Computed values

At the DFT-PBEsol level, ScYAl2N4 (space group P2/m) shows a transverse speed of sound in a polycrystal of 5.242 km/s and an elastic Debye temperature of 790.0 K.